Hf on a Ge(111) substrate was studied in r2SCAN with HSE06 band edges, where its electron barrier equals 0.602 eV and its hole barrier equals 0.0503 eV. When Hf on Ge is measured, the Schottky barrier for electrons is 0.64 eV (300 K, n-type, highest reported value).

Within r2SCAN with HSE06 band edges, Ni3Ge on a Ge(100) substrate is found to have an electron barrier of 0.731 eV and a hole barrier of -0.0788 eV.

Within r2SCAN+rVV10 with HSE06 band edges, hexagonal MgTe(10-10) with a hexagonal LaCu2(10-10) overlayer (remark: this method failed a lab check: a barrier's change between two metals on one substrate) is found to have an electron barrier of 1.23 eV and a hole barrier of 1.89 eV.

Within r2SCAN+rVV10 with HSE06 band edges, monolayer HfSe2 on AuIn2(111) (remark: this method failed a lab check: a barrier's change between two contacts, against spectra) is found to have an electron barrier of 0.218 eV and a hole barrier of 0.918 eV.

Within r2SCAN+rVV10 with HSE06 band edges, rhombohedral InSe(0001) with a rhombohedral Bi(0001) overlayer (remark: this method failed a lab check: a barrier's change between two metals on one substrate) is found to have an electron barrier of -0.0578 eV and a hole barrier of 1.18 eV.

Ir(001) on NaF(110) (rock salt structure) was studied in r2SCAN+rVV10 with HSE06 band edges, where its electron barrier equals 3.90 eV.

hexagonal AlN(10-10) with a cubic CoSi2(111) overlayer, fit 2 was studied in r2SCAN+rVV10 with HSE06 band edges (remark: this method failed a lab check: a barrier's change between two metals on one substrate), where its electron barrier equals 2.46 eV and its hole barrier equals 3.18 eV.

Pm-3m TiRu(110) on P212121 GeF2(011) was studied in r2SCAN+rVV10 with HSE06 band edges (remark: this method failed a lab check: a barrier's change between two metals on one substrate), where its electron barrier equals 2.32 eV and its hole barrier equals 2.82 eV.

Within r2SCAN with HSE06 band edges, Co2Si on Ge(001) is found to have an electron barrier of 0.634 eV and a hole barrier of 0.0187 eV.

tetragonal NaMgAs(101) with a tetragonal VNi3(101) overlayer, fit 3 was studied in r2SCAN+rVV10 with HSE06 band edges (remark: this method failed a lab check: a barrier's change between two metals on one substrate), where its electron barrier equals 0.444 eV and its hole barrier equals 1.31 eV.

monolayer SnSe on Cr(110) was studied in r2SCAN+rVV10 with HSE06 band edges (remark: the sheet didn't stay whole; this method failed a lab check: a barrier's change between two contacts, against spectra), where its electron barrier equals 0.977 eV and its hole barrier equals 0.569 eV.

zinc-blende BN(110) with a tetragonal Ta5Ge3(110) overlayer was studied in r2SCAN+rVV10 with HSE06 band edges (remark: this method failed a lab check: a barrier's change between two metals on one substrate), where its electron barrier equals 2.89 eV and its hole barrier equals 2.90 eV.

the Ti(10-10)–single-layer ZrSe2 interface was studied in r2SCAN+rVV10 with HSE06 band edges (remark: the sheet didn't stay whole; this method failed a lab check: a barrier's change between two contacts, against spectra), where its electron barrier equals 0.561 eV and its hole barrier equals 0.482 eV.

Within r2SCAN+rVV10 with HSE06 band edges, rhombohedral NaScO2(10-14) with a 3C-Ag(100) overlayer (remark: this method failed a lab check: a barrier's change between two metals on one substrate) is found to have an electron barrier of 2.83 eV and a hole barrier of 2.96 eV.

orthorhombic In4Se3(100) with an orthorhombic Ir2Si(001) overlayer, fit 2 was studied in r2SCAN+rVV10 with HSE06 band edges (remark: this method failed a lab check: a barrier's change between two metals on one substrate), where its electron barrier equals 0.383 eV and its hole barrier equals 0.240 eV.

Within r2SCAN+rVV10 with HSE06 band edges, the NbC(100)–single-layer PtS2 interface (remark: this method failed a lab check: a barrier's change between two contacts, against spectra) is found to have an electron barrier of 0.669 eV and a hole barrier of 1.98 eV.